r2SCAN+rVV10 gives one Sc atom on free-standing graphene with a divacancy whose 4 rim atoms are each terminated by one H (at the transition state for passing through) (remark: the spin state depends on the k-mesh) a Hirshfeld spin population of Sc, N↑ − N↓ of 0.00 μ_B and a net spin moment of 0 μ_B.